Simulation summary

formula; space group; system; method; remark; result
paramelaconite (Cu4O3); -; W atom occupying a Cu lattice site (4-fold site), site fraction 1/16; BEEF-vdW; doubtful: it includes the strain energy of another functional's geometry; energy of substitution -0.9 eV
monoclinic ordered Mg0.2Hg0.8Te; Cm; -; vdW-DF-C09; -; computed HOMO-LUMO energy gap ΔEHL 0.000 eV
monoclinic Hf7TaC6N2; Cm; -; GAM; -; density of states within about 0.4 eV of the Fermi energy 0.215 states/eV per atom
cubic FeCo2Ga; Fm-3m; Au atom occupying a Fe lattice site, site fraction 1/8; AM05; doubtful; net spin magnetization integrated over the cell 37.22 Bohr magnetons
orthorhombic BaO2; Cmce; neutral Ba vacancy defect (site 1 of 2), 24-atom supercell; AM05; -; "computed largest energy gap near the Fermi level 2.885 eV; computed HOMO-LUMO energy gap ΔEHL 0.000 eV"
tetragonal BaSc2O4; I41/amd; Pb atom occupying a Sc lattice site, site fraction 1/8; OFR2; doubtful: it includes the strain energy of another functional's geometry; energy of substitution 6.7 eV
tetragonal LaPd5Ag2; I4/mmm; -; DFT (r2SCAN); -; atomic volume 17 Å³/atom
Hf2ZrNi4Si4; C2/m; neutral Hf vacancy, 33-atom cell, from the pure elements; DFT (PBEsol); -; formation energy 4.3 eV
tetragonal CoPd3; P4/mmm; (110) face, slab thickness = 5.7 Å; PBEsol+DMFT; -; computed bandgap 0.0 eV
monoclinic Y3Cu4Zn2; C2/m; -; SevenNet-l3i5 (machine-learned potential); -; E_f -0.3 eV/atom
fergusonite YNbO4; -; vanadium atom occupying a Nb lattice site, site fraction 1/4; hybrid DFT (HSE06); doubtful; energy of substitution 1.3 eV
Zr4SnC2Se; P-6m2; (11-20) surface, 8.5 Å film; HSE03; -; density of states within about 0.2 eV of the Fermi energy 0.420 states/eV per atom
monoclinic ordered InAs0.2Sb0.8; Cm; -; DFT (PBEsol); -; E_f -0.1 eV/atom
tetragonal SrZn2As2; I4/mmm; -; DFT (r2SCAN); -; atomic volume 22 Å³/atom
orthorhombic LiH2SeI; Pmma; neutral H vacancy defect, 40-atom supercell; CAM-B3LYP; -; "computed HOMO-LUMO energy gap ΔEHL 4.270 eV; net spin magnetization integrated over the cell 1 Bohr magnetons; highest spin moment of any atom 0.402 Bohr magnetons"
ZrTi5; P-62m; (10-10) surface, 17.7 Å film; BEEF-vdW; -; density of states within about 0.2 eV of the Fermi energy 1.365 states/eV per atom
rhombohedral BaRh2Zn; R3m; (11-20) face, slab thickness = 10.9 Å; DFT (PBEsol); -; surface energy per unit area 1.3 J m⁻²
zircon-type YCrO4; -; (110) face, slab thickness = 5.0 Å; BLYP; doubtful: it includes the strain energy of another functional's geometry; surface energy per unit area 0.6 J m⁻²
tetragonal CoPtNi2Al2; P4mm; (110) face, slab thickness = 8.0 Å; SOGGA; -; magnetization M 0.2 μB per atom
orthorhombic Ti3C2N; Immm; (010) face, slab thickness = 6.4 Å; DFT (r2SCAN); -; "⟨dNN⟩ 2.097 Å; extent of the slab's atomic coordinates along the surface normal 4.364 Å; shortest interatomic distance 2.042 Å"
orthorhombic In2Ga2PAs3; Cmm2; Cd atom occupying an In lattice site, site fraction 1/8; DFT (r2SCAN); -; "a-axis length 8.182 Å; b-axis length 8.223 Å; lattice parameter c 5.891 Å; average distance from the dopant site to its 4 nearest neighbors 2.588 Å; per-atom volume change ΔV/V0 -0.250 %"
orthorhombic Hf3Rh2CuGaAl2; Amm2; (010) face, slab thickness = 12.4 Å; r2SCAN+SOC; doubtful: it includes the strain energy of another functional's geometry; surface energy per unit area 2.3 J m⁻²
tetragonal Mn2IrRhCo2Al2; P-4m2; -; DFT (PBEsol); -; "density of states within about 0.4 eV of the Fermi energy 0.603 states/eV per atom; spin polarization near the Fermi level 76.87 %; highest spin moment of any atom 2.941 Bohr magnetons"
hexagonal PdAg3; P63/mmc; neutral Ag on the Pd site, supercell of 24 atoms, under palladium-rich conditions; PET-MAD-S 1.6 (machine-learned potential); -; formation energy 0.2 eV